MoAg8 (I4/mmm) was studied in PBEsol+SOC, where its net magnetic moment μ equals 0.38 μB per atom.
rhombohedral KErTe₂ (R3̄m, no. 166) was studied in DFT-LDA, where its net magnetic moment μ equals 0.70 μB per atom.
Within HISS, orthorhombic Y₂MnCo₂ (Immm, no. 71) (remark: doubtful: it relaxed to a cell whose proportions differ from the given one's by over 8%) is found to have a net magnetic moment μ of 1.41 μB per atom.
Within r²SCAN+rVV10, CaMnCl6 (C2) is found to have a net magnetic moment μ of 0.38 μB per atom.
Within MGGAC, hcp nickel is found to have a net magnetic moment μ of 0.70 μB per atom. As measured, Ni (fcc, Fm-3m) has a saturation moment per atom of 0.6 μB.
Fe5Sn (Cmmm) (on the lattice of Fe5Ge) was studied in r2SCAN meta-GGA, where its net magnetic moment μ equals 2.11 μB per atom.
tetragonal Sr₂TiGaN (P4/mmm, no. 123) was studied in r2SCAN meta-GGA, where its net magnetic moment μ equals 0.22 μB per atom.
Within HSE06 hybrid DFT, tetragonal VPd₂Ni (P4/mmm, no. 123) (using the VPd₂Au cell parameters) is found to have a net magnetic moment μ of 0.93 μB per atom.
Cs2MoOF5 (I4mm) (-1.2% biaxial strain in the (001) plane) was studied in mBJ, where its net magnetic moment μ equals 0.11 μB per atom.
Within HISS, tetragonal FeGa₂Te₄ (P4̄2m, no. 111) ([001] axis strained uniaxially by -3.6%) (remark: not the ground state) is found to have a net magnetic moment μ of 0.57 μB per atom.
Within r2SCAN meta-GGA, rhombohedral PbSc₂RuO₆ (R3, no. 146) (biaxial ε_∥ = -1%, (0001) plane) is found to have a net magnetic moment μ of 0.20 μB per atom.
rhombohedral Zr₂VCr (R3̄m, no. 166) was studied in DFT-LDA, where its net magnetic moment μ equals 0.33 μB per atom.
Ti3Cd2 (R-3m) (on the lattice of Ti3Al2) was studied in PBEsol+SOC, where its net magnetic moment μ equals 0.42 μB per atom.
Within SCAN+rVV10, orthorhombic CaCoOS (Cmc2₁, no. 36) ([010]–[100] shear strain: +4.5%) is found to have a net magnetic moment μ of 0.00 μB per atom.
rhombohedral Sm₆IrO₁₂ (R3̄, no. 148) (using the La₆IrO₁₂ cell parameters) was studied in r2SCAN meta-GGA (remark: doubtful), where its net magnetic moment μ equals 1.42 μB per atom.
Within BEEF-vdW, Rb2NiO2 (I4/mmm) is found to have a net magnetic moment μ of 0.40 μB per atom.